Simulation summary

Formula & System & Functional & Remark & Reactant adsorption energy (negative if bound) [eV] & Reaction energy after desorption of the gaseous product, relative to the separated reactants [eV] & Energy of the adsorbed products relative to the separated reactants, before desorption [eV] & Energy cost of desorbing the gaseous product from the surface [eV] \\
\hline
otherwise clean AlN(10-10) & reaction Ga(C2H5)3(g) + NH2* → NH(Ga(C2H5)2)* + C2H6(g) (exchange with a surface group; the two bonds swap partners) at a surface Al atom, a neighbouring N bears H, 1.23 nm² cell & RPBE//r2SCAN+rVV10 & not checked against measurements & -0.56 & -0.41 & -0.23 & -0.18 \\